Calculated properties

At the r²SCAN level, CaCo3 (Cmcm) (remark: the magnetic order is undecided) shows a magnetic moment of 0.00 μB per atom.